r²SCAN with half a core hole run on a-InGaZnO4 at a low density of 5.24 g/cm³, hydroxyl's O at interstitial H (charge +1) (remark: such values missed their lab check; a learned potential made the glass; some sites aren't minima in HSE06; some sites include a lasting rearrangement of the glass) finished: 16-site average of the O K-edge NEXAFS centroid shift with respect to the same atom in the defect-free cell = 1.29 eV, defect-induced shift of the O K-edge XAS centroid for the same atom (lowest of 16 sites) = 0.87 eV, shift in the center of gravity of the O K-edge absorption spectrum relative to the same atom in the defect-free structure, highest value among 16 sites = 1.73 eV, 1σ dispersion of the change in X-ray absorption centroid position at the oxygen K edge over 16 sites = 0.21 eV, change in centroid energy of an atom's O K-edge absorption on introducing the defect, averaged over the 3 sites with a first coordination shell of 1 Ga and 1 Zn = 1.21 eV, change in centroid energy of an atom's O K-edge absorption on introducing the defect, averaged over the 3 sites with a first coordination shell of 2 In and 1 Zn = 1.24 eV
r²SCAN with a full core hole run on amorphous Ga2O3, hydroxyl's O at interstitial H (charge +1) (remark: such values missed their lab check; a learned potential made the glass; some sites include a lasting rearrangement of the glass) finished: 16-site average of the O K-edge NEXAFS centroid shift with respect to the same atom in the defect-free cell = 0.84 eV, defect-induced shift of the O K-edge XAS centroid for the same atom (lowest of 16 sites) = 0.26 eV, shift in the center of gravity of the O K-edge absorption spectrum relative to the same atom in the defect-free structure, highest value among 16 sites = 1.26 eV, 1σ dispersion of the change in X-ray absorption centroid position at the oxygen K edge over 16 sites = 0.28 eV